Computed values

Calculations on an O atom (bonded to 4 Zn at 1.90 to 2.32 Å) in amorphous gallium zinc oxide with an atomic Ga:Zn ratio of 1:5 (defect-free, melt-quenched sample 3) with r²SCAN with semicore states (remark: such values missed their lab check; a learned potential made the glass) yield a ¹⁷O quadrupolar coupling constant C_Q of 2.83 MHz.